Simulation summary

When the 119Sn Mössbauer resonance in monoclinic YAgSn2Se4 (P2/m, no. 10) is calculated with r2SCAN+rVV10, the ⟨δ⟩ relative to CaSnO3 or SnO2 is 3.91 mm/s.

We ran r2SCAN meta-GGA on the 119Sn Mössbauer resonance in tetragonal Ba2PtAg3Sn4 (P-4m2, no. 115) and found that its ⟨δ⟩ relative to CaSnO3 or SnO2 is 2.06 mm/s.

We ran r2SCAN+rVV10 on the 119Sn Mössbauer spectrum of KSnS4 (P21/c) and found that its ⟨δ⟩ relative to CaSnO3 or SnO2 is 1.28 mm/s.

We ran r2SCAN meta-GGA on the 119Sn Mössbauer resonance in orthorhombic Ba3Ag2Sn9 (Immm, no. 71) and found that its ⟨δ⟩ relative to CaSnO3 or SnO2 is 2.41 mm/s.

We ran r2SCAN meta-GGA on the 119Sn Mössbauer resonance in triclinic NiMn3Sn2(PO4)6 (P1, no. 1) and found that its ⟨δ⟩ relative to CaSnO3 or SnO2 is 0.03 mm/s.

When the 119Sn Mössbauer resonance in orthorhombic In3Ga4Sn4 (Amm2, no. 38) is calculated with r2SCAN meta-GGA, the ⟨δ⟩ relative to CaSnO3 or SnO2 is 2.77 mm/s.

When the 119Sn Mössbauer resonance in tetragonal La2Ir4AlSn3 (P-4m2, no. 115) is calculated with r2SCAN meta-GGA, the ⟨δ⟩ relative to CaSnO3 or SnO2 is 1.50 mm/s.

We ran r2SCAN+rVV10 on the 119Sn Mössbauer resonance in tetragonal MgCuSn2As4 (I-4, no. 82) and found that its ⟨δ⟩ relative to CaSnO3 or SnO2 is 1.87 mm/s.

When the 119Sn Mössbauer resonance in rhombohedral Sn3Sb4 (R-3m, no. 166) is calculated with r2SCAN+rVV10, the ⟨δ⟩ relative to CaSnO3 or SnO2 is 2.75 mm/s.

When the 119Sn Mössbauer resonance in tetragonal Ba2CaIn3Sn4 (P-4m2, no. 115) is calculated with r2SCAN meta-GGA, the ⟨δ⟩ relative to CaSnO3 or SnO2 is 2.35 mm/s.

We ran r2SCAN meta-GGA on the 119Sn Mössbauer spectrum of Sn6TaOF15 (Cc) and found that its ⟨δ⟩ relative to CaSnO3 or SnO2 is 3.60 mm/s.

When the 119Sn Mössbauer resonance in tetragonal SrNiSn3 (I4mm, no. 107) is calculated with r2SCAN meta-GGA, the ⟨δ⟩ relative to CaSnO3 or SnO2 is 2.18 mm/s.

When the 119Sn Mössbauer resonance in tetragonal PrCu2Sn2 (P4/nmm, no. 129) is calculated with r2SCAN meta-GGA, the ⟨δ⟩ relative to CaSnO3 or SnO2 is 1.80 mm/s.

When the 119Sn Mössbauer resonance in monoclinic Hf2Ti4Sn3N3 (C2/c, no. 15) is calculated with r2SCAN meta-GGA, the ⟨δ⟩ relative to CaSnO3 or SnO2 is 1.96 mm/s.

When the 119Sn Mössbauer spectrum of ScMn6Sn4Ge2 (Amm2) is calculated with r2SCAN meta-GGA, the ⟨δ⟩ relative to CaSnO3 or SnO2 is 1.81 mm/s.

When the 119Sn Mössbauer resonance in tetragonal SrRu4Sn6 (I-42m, no. 121) is calculated with r2SCAN meta-GGA, the ⟨δ⟩ relative to CaSnO3 or SnO2 is 1.94 mm/s.